Calculated properties

According to DFT-r2SCAN, the (111) surface plane of CoIn₃ (P4₂/mnm, no. 136) (top layer half a layer of In, then In) has a direction-averaged surface stress (tensile positive) of 1.7 N/m. At the DFT-HSE06 level, interstitial O in PoO2 (Fm-3m) (remark: further charges may be stable) shows an E(4+/2+) - E_VBM of 0.66 eV, an E_CBM - E(4+/2+) of 1.92 eV, an E(2+/0) - E_VBM of 0.69 eV, an E_CBM - E(2+/0) of 1.89 eV, an E(0/2-) - E_VBM of 0.72 eV and an E_CBM - E(0/2-) of 1.86 eV. According to DFT-r2SCAN, ZrMnRh₂ (P4/mmm, no. 123) has a μ_0M of 0.87 T and a spin polarization of the density of states at the Fermi level of -52 %. According to r2SCAN+rVV10 with HSE06 band edges, the point defect O_{I} in thulium oxyiodide (P4/nmm, no. 129) (defect formation energy minimized over growth conditions) has an E_form at the VBM (q = +1) of 2.28 eV, an E_form at the VBM (q = 0) of 3.64 eV and an E_form at the VBM (q = -1) of 4.50 eV. According to DFT-HSE06, the point defect Vac_{Ca} in Ca₃Cu₂Zn₂As₄ (P-3m1, no. 164) (on the 2c site with fractional coordinates (0, 0, 0.27)) has an E(0/-) - E_VBM of 0.00 eV, an E_CBM - E(0/-) of 0.67 eV, an E(-/2-) - E_VBM of 0.04 eV and an E_CBM - E(-/2-) of 0.63 eV. According to DFT-r2SCAN, the (Vac_{Mo}–W_{Mo}) defect complex in 2H-molybdenum disulfide (P6₃/mmc, no. 194) (remark: W_Mo–v_Mo(-3) may not be converged) has an E(2-/3-) - E_VBM of 1.01 eV. According to r2SCAN+rVV10, a randomly mixed alloy of PbS₀.₅₁₄Te₀.₄₈₆ (Fm-3m, no. 225) has a ΔE_f of -0.5 eV per atom. At the r2SCAN+rVV10 level, the (111) surface plane of chromium thiophosphate (C2/m, no. 12) (top layer S, then S and Cr) shows a local moment on the chromium atoms nearest the surface of 2.73 μ_B. According to r2SCAN+U, the (001) surface of SrCaNi(PO4)2 (P-1) (ending in Ni over O) has a surface formation energy of 0.6 J/m². According to DFT-r2SCAN, the (100) surface plane of VMnFeSi (F-43m, no. 216) (top layer VSi, then MnFe) has a work function φ of 3.8 eV. According to r2SCAN with HSE06 band edges, the point defect Vac_{Ba} in double perovskite barium indium niobate (remark: further charges may be stable) has a ZPL (e⁻ capture at q = -1) of 4.40 eV, a relaxation energy E_rel (electron capture, initial charge -1) of 1.14 eV, a mean energy of the phonons coupled to electron capture by a center of charge -1 of 50 meV, a lower-bound Huang-Rhys factor for capture of an electron by the defect with charge -1 of 23.1, a classical barrier for electron capture by multiphonon emission at a center of charge -1 of 2.32 eV and a vertical emission energy for radiative electron capture by the -1 state of 3.25 eV. At the DFT-HSE06 level, the (K_{Sn}–In_{Sn}) defect complex in α-tin monoxide shows an E_bind for E_F at the VBM (> 0 is attractive) of 0.14 eV, an E_bind for E_F at midgap (> 0 is attractive) of -0.13 eV, an E_bind for E_F at the CBM (> 0 is attractive) of -0.13 eV and an E_bind for neutral defects (> 0 is attractive) of 0.14 eV. According to r2SCAN+U, the (10-2) surface plane of BaCaVO(PO₄)₂ (P2₁/c, no. 14) (top layer Ba, then O) has a shift of the outer Ba atoms toward the vacuum, relative to the slab midplane of -0.38 angstrom. According to r2SCAN with HSE06 band edges, the point defect Li_{Zn} in MgZnS₂ (Pmc2₁, no. 26) (defect formation energy minimized over growth conditions) has a defect formation enthalpy with the Fermi energy at midgap of 0.03 eV. According to r2SCAN+rVV10, the (110) surface plane of vacancy-ordered double perovskite rubidium hexaiodoplatinate (top layer 2 I, then Rb₂PtI₂) has a surface formation energy of 0.2 J/m². At the r2SCAN with HSE06 band edges level, substitutional vanadium on the Si site in disilicon dinitride oxide (Cmc2₁, no. 36) (defect formation energy minimized over growth conditions) shows an E_form at the VBM (q = +1) of -0.10 eV, an E_form at the VBM (q = 0) of 1.97 eV, an E_form at the VBM (q = -1) of 5.60 eV, an E_form at the VBM (q = -2) of 12.03 eV and an E_form at the VBM (q = -3) of 19.11 eV.